Q: What does HISS give for monoclinic NbSn2S4Se2 (space group C2/m)?
A: The calculated energy gap is 0.0 eV.

Task: estimate the PBEsol+SOC result for tetragonal Co3Si (space group I4/mmm).
Answer: calculated energy gap 0.0 eV
Experimentally, Co3Si (phase not stated) has a band gap of 0 eV (metallic, no gap).